Computed values

formula, symmetry, case, functional, remark, result, measured
Lu3TaO7, C2221, Cl on O's site, the study of a defect in HSE06 (with r²SCAN's lattice and size correction), -, "donor level below the CBM (HSE06) 1.27 eV; acceptor transition level of the defect above the valence band maximum (HSE06) 3.85 eV; min(E_T − E_V, E_C − E_T) for the deepest defect level in HSE06 1.27 eV", -
Ti5Al11, I-4m2, (118) surface, DFT (r2SCAN), -, r2SCAN molecular adsorption energy of N2 -1.43 eV, -
Hg-Pb compound HgPb3, P4/mmm, (001) surface plane, DFT (r2SCAN), -, surface formation energy 0.33 J m⁻², -
(111)-oriented L12 AlCu3 surface, -, -, the study of adsorption in HSE06+D4 (starting from r²SCAN's structures), -, adsorption energy ΔE_S calculated with HSE06+D4 -1.57 eV, -
Pt8Cu, I4/mmm, (301) surface, DFT (r2SCAN), -, r²SCAN adsorption energy of C 1.809 eV; DFT-r2SCAN CH3 adsorption energy 0.27 eV; E_ads(C) − E_ads(CH3) (r²SCAN) 1.54 eV, -
calcium zinc beryllium telluride CaZn15Be16Te32, I-4m2, -, HSEsol, -, magnetization M 0.00 μB/atom, -
Pr-Cu-Bi compound Pr4Cu3Bi8, P-4m2, -, DFT (r2SCAN), -, V/N 27.7 Å³ per atom, -
strontium iridium oxide SrIrO3, Cmcm, neutral vacant O site, DFT (r2SCAN), -, vacancy-induced Δμ_tot 0.51 μ_B, -
Sc3Fe8Al, R3m, -, DFT (r2SCAN), -, calculated band gap 0.00 eV, -
(10-11)-oriented hexagonal close-packed Ni surface, -, -, DFT (r2SCAN), -, surface formation energy 2.21 J m⁻², Ni (Fm-3m): mean surface energy = 2.28 J/m² (crystal-vapor)
Ta-Co compound Ta5Co, C2/m, -, DFT (r2SCAN), -, elongation of the crystal's equilibrium form 1; flatness of the Wulff polyhedron 1.024; weighted surface energy of the Wulff shape 2.71 J m⁻²; formation energy at a particle size of 5 nm 0.326 eV per atom; ECS sphericity 0.95, -
Al2CaGe2O8, P-3, -, hybrid DFT (HSE06), -, calculated band gap 5.68 eV, -
magnesium zirconium nitride MgZr3N4, I4/mmm, -, "RPA on RPBE's orbitals, for r²SCAN's lowest face", -, γ_RPA 1.68 J m⁻², -
Gd-Co-Ga compound Gd4Co3Ga16, P4/mmm, (111) surface plane, DFT (r2SCAN), -, surface formation energy 1.30 J m⁻², -
Mg5Pt10Si16, F-43m, -, DFT (r2SCAN), -, shear modulus 69 GPa; Young's modulus (Y) 179 GPa, -
LaThCo4, F-43m, -, DFT-PBEsol, -, shear modulus 38 GPa; Young's modulus (Y) 104 GPa, -
Mg32Nb15VO72, P3, -, hybrid DFT (HSE06), -, calculated band gap 4.29 eV, -
nickel platinum boride Ni2PtB, Pnma, -, DFT (r2SCAN), -, formation energy -0.27 eV per atom, -
Sc5Sb2Se, Pnma, -, r²SCAN+rVV10, -, V/N 21.7 Å³ per atom, -
Y4In3Ga(AsO4)8, I-42m, -, B3LYP, -, V/N 12.8 Å³ per atom, -
Mg2HfIn3, P4/mmm, -, DFT (r2SCAN), -, B_0 62 GPa, -
Al2SiS, I-42d, -, r²SCAN+rVV10, -, formation energy -0.43 eV per atom, -
SnZn2GeN4, Pmn21, -, DD-r²SCANH with spin-orbit coupling, -, calculated band gap 2.22 eV, -
Ti13Pb3, Pmm2, -, DFT (r2SCAN), the magnetic order is undecided, maximum local magnetic moment 1.06 μ_B; magnetization 0.00 T; absolute spin polarisation at the Fermi level 0.00 %, -
Mg-Pt compound MgPt, P4/mmm, -, DFT (r2SCAN), -, ρ 11.79 g/cc; cohesive energy 4.61 eV per atom; density of states at the Fermi level 0.195 per eV per atom, -
CaTcO3, Pnma, -, DFT-PBEsol, -, magnetization M 0.00 μB/atom, -
cadmium zinc telluride Cd3ZnTe4, I-42m, -, QSGW, -, lowest direct quasiparticle bandgap at the QSGW level 2.23 eV, -
Th-Mn-Hg compound Th6MnHg2, P-62m, -, DFT (r2SCAN), with spin-orbit coupling, formation energy ΔE_cp relative to the most competing phases 46 meV/atom, -
hafnium thallium nitride Hf4TlN2, Cmcm, (023) surface plane, DFT (r2SCAN), perhaps lowered by a distortion, surface formation energy 1.60 J m⁻², -
titanium tin nitride Ti2SnN, P63/mmc, "neutral vacant N site, N-rich", DFT (r2SCAN), -, defect formation enthalpy ΔH_f 4.18 eV, -
Cu19Sn16, P1, (1-11) surface, DFT (r2SCAN), -, surface formation energy 0.86 J m⁻², -
ThCo3Si2, P6/mmm, (20-21) surface, DFT (r2SCAN), -, surface formation energy 1.79 J m⁻², -